{"compound": "Nb3Al", "space_group": "Pm-3n, No. 223", "system": "substrate-free layer, 0.2 nm thick, parallel to the (100) plane, 1 atomic layer, both faces Al/Nb-terminated, in a competing spin state with moments of up to 0.97 μB that sum to 0.97 μB", "method": "r2SCAN", "remark": "magnetic here, unlike the bulk, perhaps spuriously; functionals differ widely on its moments", "relative energy per cell of 3 atoms (reference spin state: largest moment 0.96 μB, sum of moments 0.96 μB) [eV]": 0.00}